orthorhombic lanthanum yttrium oxide (Imma, orthorhombic), +2% biaxial strain in the (100) plane by HSE06 hybrid DFT → calculated band gap 5.0 eV
FeGaO3 (P63/mmc) by SCAN → calculated band gap 1.1 eV [experiment: FeGaO3 (Pna21): band gap 2.3 eV (approximate value)]
NaCdSi (P4/nmm), on the lattice of NaAlSi by DFT-LDA → calculated band gap 0.0 eV
tetragonal CoCuAuNi₂ (P4mm, tetragonal), +1.6% biaxial strain in the (001) plane by HISS → calculated band gap 0.0 eV
ilmenite-type ZnSiO3 (R-3), +1.2% uniaxial strain along [0001] by LAK → calculated band gap 4.8 eV
orthorhombic Ta₂NbW₅ (Cmmm, orthorhombic) by HSE12s+SOC → calculated band gap 0.0 eV
TaAsP (P2/c), +1.6% uniaxial strain along [010], other dimensions held by DFT (PBEsol) → calculated band gap 0.0 eV
Ti2Ag5 (R-3m), at 6 GPa by r2SCAN meta-GGA → calculated band gap 0.0 eV